Within r2SCAN, tetragonal CsKH2Br4 (space group I422) is found to have an effective mass of electrons of 0.38 mₑ.
Within PBEsol, orthorhombic YBiO2Se (space group Cmcm) (+2.4% biaxial strain in the (100) plane, other dimensions held) is found to have an effective mass of electrons of 0.60 mₑ.
trigonal YAl3B2N6 (space group P3m1) (at 10 GPa) was studied in GLLB-SC, where its effective mass of electrons equals 0.63 mₑ.
Within LDA, triclinic C22H12Se2 (space group P1) (remark: doubtful) is found to have an effective mass of electrons of 2.14 mₑ.
Within N12, monoclinic KTlO (space group C2/m) (+1.6% uniaxial strain along [100]) is found to have an effective mass of electrons of 0.42 mₑ.
ScGaO3 (space group P63/mmc) (on the lattice of ScInO3) was studied in WC, where its effective mass of electrons equals 0.23 mₑ.
Within SG4, triclinic N2S7 (space group P-1) (remark: doubtful) is found to have an effective mass of electrons of 1.64 mₑ.
Within r2SCAN, AlB4Sb5 (space group Imm2) (remark: doubtful: the gap is so narrow that the bands may be inverted) is found to have an effective mass of electrons of 0.30 mₑ.
trigonal SrPbO2 (space group P-3m1) was studied in MGGAC, where its effective mass of electrons equals 0.46 mₑ.
monoclinic C3H9Br2IO (space group C2/c) was studied in PBEsol (remark: doubtful: the k-points may have missed a band edge, or a crossing of bands), where its effective mass of electrons equals 1.57 mₑ.
Within r2SCAN, LiAg3HfTe4 (space group P-43m) is found to have an effective mass of electrons of 1.01 mₑ.
Within r2SCAN, K2CdSnI6 (space group R3) (+2% biaxial strain in the (0001) plane, other dimensions held) is found to have an effective mass of electrons of 0.36 mₑ.